According to optB86b-vdW on r2SCAN geometries, Zr on Al's site in NiAl (Pm-3m) (remark: not checked against measurements) has a heat of solution of zirconium (references: bulk Zr and bulk Al) of 0.99 eV.
According to r2SCAN, Ta incorporated on the Si sublattice (Ta_Si) in TiSi2 (titanium disilicide) (Fddd) (rich limits set by the pure elements or spontaneous vacancies, ignoring other compounds) (remark: not checked against measurements) has a dissolution energy of Ta from bulk Ta (Ti-rich) of 0.71 eV and a dissolution energy of Ta from bulk Ta (Si-rich) of 1.50 eV.
At the PBEsol on r2SCAN geometries level, Ag incorporated on the Zr sublattice (Ag_Zr) in ZrN (zirconium nitride) (Fm-3m) (remark: not checked against measurements) shows a heat of solution of silver (references: bulk Ag and bulk Zr) of 5.33 eV.
According to PBE0-D3(BJ) on r2SCAN+rVV10 geometries, one Ne atom in amorphous SiO2 of low density (at one cell's lowest site, centred 3.08 Å from the nearest atom of the undisturbed glass, closest contact Ne to O 3.08 Å) (remark: not checked against measurements; the glass is a bond-switching model) has a dissolution energy (referenced to the free gas, negative if favorable) of -0.08 eV.